Simulation summary

- As dangling bond (backed by one Al, one Ga and one In) with added NH2 near the interface of Al2O3 on As-terminated In0.5Ga0.5As(001), 1.1 Å below the upper Al2O3/As-terminated In0.5Ga0.5As(001) interface (interface 1), in the In0.5Ga0.5As: HISS (remark: one site in one model; shallow levels aren't counted; a lower structure may be missing; the passivant also bonds to other atoms) charge state stable throughout the band gap of In0.5Ga0.5As 0.00 e